DFT results

We ran DFT-LDA on GaAl4N2As3 in R3m (+1.5% biaxial strain in the (0001) plane, other dimensions held) and found that its density of states within about 0.2 eV of the Fermi level is 0.055 states/eV per atom, its energy relative to the unstrained cell is 5.005 meV/atom and its mean in-plane stress, positive in tension is 3.046 GPa.
We ran OFR2 on ZrGe in Cmcm (+3% biaxial strain in the (001) plane, other dimensions held) and found that its density of states within about 0.2 eV of the Fermi level is 0.411 states/eV per atom, its mean Fermi velocity is 3.950 10⁵ m/s, its energy relative to the unstrained cell is 26.60 meV/atom and its mean in-plane stress, positive in tension is 7.787 GPa.
When cubic InPd4Lu in No. 216 is calculated with TASK, the density of states within about 0.2 eV of the Fermi level is 0.455 states/eV per atom.
When beta-Sn in No. 141 (-1.5% uniaxial deformation along [110]) is calculated with r2SCAN-L, the density of states within about 0.2 eV of the Fermi level is 0.468 states/eV per atom and the mean Fermi velocity is 12.43 10⁵ m/s.